Calculated properties

- bare Mo(110), band of the symmetric Mo-Si stretch of SiH bonded to four Mo (one mode per cell) at the reacting site after the step SiH3* → SiH2* + H* (earlier: SiH4 dissociates at its bond to H), 1.1 nm² cell: rev-vdW-DF2 (remark: the product may have lower forms) average length of the stretching bonds 2.610 Å
- HfSiO4 (I41/amd), Ti on Hf's site next to a vacancy of O, charge +1, spin 1/2, about Cs symmetry, nucleus: O with 1 Si at 1.62 Å, 1 Ti at 2.07 Å and 1 Hf at 2.29 Å, 2.07 Å from the atom with the most spin, mean of 2 alike: r2SCAN on HSE06 geometries (remark: the sign means little, as η is near 1) ¹⁷O quadrupole coupling constant -2.89 MHz
- bixbyite scandium(III) oxide, Ti_i defect: r2SCAN with HSE06 band edges (remark: a lower state may be missing; an unsure finite-size correction; such peaks were too low in GaN) Eem (radiative h⁺ capture, initial charge +2) 1.88 eV
- cation-codoped polar orthorhombic HfO2 containing Sr (6.25% of cation sites) and Nb (12.5% of cation sites), fully relaxed, single Hf26Nb4Sr2O64 SQS: r2SCAN+rVV10 effective coordination of O atoms 3.2, average bond length lav of O 2.119 Å